Simulation summary

- planar-constrained hexagonal h-AlN with 4.17% of the cations replaced by Ga and 4.17% by La, 0 GPa, Al₄₄Ga₂La₂N₄₈ quasirandom supercell, single configuration: HSE06 on r2SCAN+rVV10 geometries (remark: not checked against measurements) energy relative to the wurtzite phase 271.4 meV per formula unit
- layered hexagonal (held flat) AlN with Mg on 12.5% of the cation sites and Zr on 12.5% of the cation sites, with the dopants filling whole columns along c, stress-free, Al36Mg6Zr6N48 cell: r2SCAN+rVV10 (remark: not checked against measurements) energy relative to the wurtzite phase 154.0 meV per formula unit
- rock salt ZnS with Cd on 50% of the cation sites, stress-free, one quasi-random Zn24Cd24S48 cell: HSE06 on r2SCAN+rVV10 geometries (remark: the same calculation in r2SCAN+rVV10 missed its lab check) energy relative to the wurtzite phase 415.4 meV per formula unit
- lithium and silicon co-doped AlN, rocksalt phase, at 8.33% and 16.7% of the cation sites, respectively, 0 GPa, Al₃₆Si₈Li₄N₄₈ quasirandom supercell, single configuration: r²SCAN (remark: the same calculation in r2SCAN+rVV10 missed its lab check) energy relative to the wurtzite phase 389.6 meV per formula unit
- cubic zinc-blende ZnO with 25% of the cations substituted by Li and 25% by Al, 0 GPa, Zn₂₄Li₁₂Al₁₂O₄₈ quasirandom supercell, single configuration: HSE06 on r2SCAN+rVV10 geometries (remark: not checked against measurements) energy relative to the wurtzite phase 13.9 meV per formula unit
- calcium and silicon co-doped Al₀.₇₅Sc₀.₂₅N, rocksalt phase, at 2.08% and 2.08% of the cation sites, respectively, 0 GPa, Al₃₄Sc₁₂SiCaN₄₈ quasirandom supercell, single configuration: r2SCAN+rVV10 (remark: this method missed its lab check) energy relative to the wurtzite phase 182.2 meV per formula unit
- rock salt GaN with Sr on 4.17% of the cation sites and Zr on 4.17% of the cation sites, stress-free, one quasi-random Ga44Sr2Zr2N48 cell: LDA (remark: the same calculation in r2SCAN+rVV10 missed its lab check) energy relative to the wurtzite phase 736.5 meV per formula unit
- planar-constrained hexagonal h-GaN with 25% of the cations replaced by Be and 25% by Si, 0 GPa, Ga₂₄Be₁₂Si₁₂N₄₈ quasirandom supercell, single configuration: PBEsol (remark: not checked against measurements) energy relative to the wurtzite phase 455.1 meV per formula unit
- zinc-blende phase of AlN in which beryllium substitution for 18.8% of the cations is compensated by vacancies on 6.25% of the nitrogen sublattice, 0 GPa, Al₃₉Be₉N₄₅ quasirandom supercell, single configuration: r2SCAN+rVV10 (remark: not checked against measurements) energy relative to the wurtzite phase 104.1 meV per formula unit
- cubic zinc-blende GaN with 12.5% of the cations substituted by Ca and 12.5% by Ge, 0 GPa, Ga₃₆Ca₆Ge₆N₄₈ quasirandom supercell, single configuration: PBEsol (remark: not checked against measurements) energy relative to the wurtzite phase 2.1 meV per formula unit
- layered hexagonal ZnO with Ga donors on 8.33% of the cation sublattice and compensating metal-site vacancies on 4.17% of it, flat layers imposed, 0 GPa, Zn₄₂Ga₄O₄₈ quasirandom supercell, single configuration: r2SCAN+rVV10 (remark: not checked against measurements) energy relative to the wurtzite phase 81.5 meV per formula unit
- B3-type ZnO with Mn at 25% cation-site occupancy, 0 GPa, Zn₃₆Mn₁₂O₄₈ quasirandom supercell, single configuration: r2SCAN+rVV10 (remark: not checked against measurements; an electronic state is unsure; a structure has almost no gap, so the k-mesh may be too coarse) energy relative to the wurtzite phase 16.2 meV per formula unit
- calcium and tin co-doped AlN, rocksalt phase, at 4.17% and 4.17% of the cation sites, respectively, 0 GPa, Al₄₄Ca₂Sn₂N₄₈ quasirandom supercell, single configuration: PBEsol (remark: the same calculation in r2SCAN+rVV10 missed its lab check) energy relative to the wurtzite phase 249.9 meV per formula unit
- lithium and niobium co-doped GaN, rocksalt phase, at 16.7% and 16.7% of the cation sites, respectively, 0 GPa, Ga₃₂Li₈Nb₈N₄₈ quasirandom supercell, single configuration: PBEsol (remark: the same calculation in r2SCAN+rVV10 missed its lab check) energy relative to the wurtzite phase 260.7 meV per formula unit
- layered hexagonal (held flat) AlN with Zn on 12.5% of the cation sites and W on 4.17% of the cation sites, stress-free, one quasi-random Al40Zn6W2N48 cell: PBEsol (remark: not checked against measurements) energy relative to the wurtzite phase 158.8 meV per formula unit
- zinc and silicon co-doped Al₀.₇₅Sc₀.₂₅N, rocksalt phase, at 4.17% and 4.17% of the cation sites, respectively, 0 GPa, Al₃₂Sc₁₂Si₂Zn₂N₄₈ quasirandom supercell, single configuration: LDA (remark: the same calculation in r2SCAN+rVV10 missed its lab check) energy relative to the wurtzite phase 98.0 meV per formula unit
- NaCl-type Al₀.₆₇Sc₀.₃₃N with hafnium substituting for 4.17% of the cations and carbon for 4.17% of the anions, 0 GPa, Al₃₀Sc₁₆Hf₂C₂N₄₆ quasirandom supercell, single configuration: HSE06 on r2SCAN+rVV10 geometries (remark: the same calculation in r2SCAN+rVV10 missed its lab check) energy relative to the wurtzite phase 109.2 meV per formula unit
- cubic zinc-blende GaN with 12.5% of the cations substituted by Mg and 4.17% by W, 0 GPa, Ga₄₀Mg₆W₂N₄₈ quasirandom supercell, single configuration: r²SCAN (remark: not checked against measurements) energy relative to the wurtzite phase 18.1 meV per formula unit
- magnesium and tin co-doped GaN, rocksalt phase, at 25% and 25% of the cation sites, respectively, 0 GPa, Ga₂₄Mg₁₂Sn₁₂N₄₈ quasirandom supercell, single configuration: LDA (remark: the same calculation in r2SCAN+rVV10 missed its lab check) energy relative to the wurtzite phase 379.2 meV per formula unit
- layered hexagonal (held flat) GaN with Li on 12.5% of the cation sites and Zr on 25% of the cation sites, stress-free, one quasi-random Ga30Zr12Li6N48 cell: PBEsol (remark: not checked against measurements) energy relative to the wurtzite phase 129.4 meV per formula unit
- B3-type GaN with Cr at 8.33% cation-site occupancy, 0 GPa, Ga₄₄Cr₄N₄₈ quasirandom supercell, single configuration: HSE06 on r2SCAN+rVV10 geometries (remark: not checked against measurements) energy relative to the wurtzite phase 15.1 meV per formula unit